Simulation summary

Hf₄Ru₅Ga [#123] / GGA-PBEsol / second-order elastic constant C33 406.2 GPa / second-order elastic constant C44 82.22 GPa / ν_VRH 0.291 / longitudinal acoustic velocity (polycrystalline average) 5.125 km/s / aggregate shear-wave velocity VS 2.782 km/s / θD from elastic constants 367.4 K